Relaxed structures from a DFT study of a free-standing 2.4 nm thick (0001) film of TaSi2 (P6222); 11 atomic layers

They can include metastable forms, forms that only their symmetry keeps from distorting, and reference structures, such as a clean host or a free molecule. Many lattices were held, and may come from another functional.

A film (22 Si and 11 Ta atoms), relaxed in PBEsol:
33
Lattice="4.7827 0 0 2.3914 4.142 0 0 0 36.9" pbc="T T F"
Si 4.771 1.419 7.453
Si 2.404 2.723 7.453
Ta 2.391 0 7.619
Si 3.655 0.653 9.7
Ta 1.196 2.071 9.729
Si 3.519 3.489 9.7
Si 1.156 0.653 11.897
Ta 3.587 2.071 11.901
Si 6.018 3.489 11.897
Ta 2.391 0 14.09
Si 4.786 1.318 14.081
Si 2.388 2.824 14.081
Si 3.642 0.66 16.268
Ta 1.196 2.071 16.269
Si 3.532 3.482 16.268
Si 1.142 0.66 18.45
Ta 3.587 2.071 18.45
Si 6.032 3.482 18.45
Ta 2.391 0 20.631
Si 4.782 1.318 20.632
Si 2.392 2.824 20.632
Si 3.64 0.656 22.819
Ta 1.196 2.071 22.81
Si 3.534 3.486 22.819
Si 1.143 0.674 25.003
Ta 3.587 2.071 24.999
Si 6.031 3.468 25.003
Ta 2.391 0 27.171
Si 4.781 1.303 27.2
Si 2.393 2.839 27.2
Ta 1.196 2.071 29.281
Si 3.56 0.72 29.447
Si 3.614 3.422 29.447

A film (22 Si and 11 Ta atoms), relaxed in r2SCAN:
33
Lattice="4.7827 0 0 2.3914 4.142 0 0 0 36.9" pbc="T T F"
Si 4.781 1.439 7.433
Si 2.393 2.702 7.433
Ta 2.391 0 7.602
Si 3.661 0.647 9.685
Ta 1.196 2.071 9.722
Si 3.513 3.495 9.685
Si 1.148 0.647 11.889
Ta 3.587 2.071 11.891
Si 6.026 3.495 11.889
Ta 2.391 0 14.086
Si 4.785 1.311 14.074
Si 2.389 2.831 14.074
Si 3.649 0.656 16.266
Ta 1.196 2.071 16.266
Si 3.525 3.486 16.266
Si 1.137 0.656 18.45
Ta 3.587 2.071 18.45
Si 6.037 3.486 18.45
Ta 2.391 0 20.634
Si 4.782 1.31 20.634
Si 2.392 2.832 20.634
Si 3.646 0.653 22.826
Ta 1.196 2.071 22.814
Si 3.528 3.489 22.826
Si 1.134 0.671 25.011
Ta 3.587 2.071 25.009
Si 6.04 3.471 25.011
Ta 2.391 0 27.178
Si 4.783 1.295 27.215
Si 2.391 2.847 27.215
Ta 1.196 2.071 29.298
Si 3.537 0.721 29.467
Si 3.637 3.421 29.467
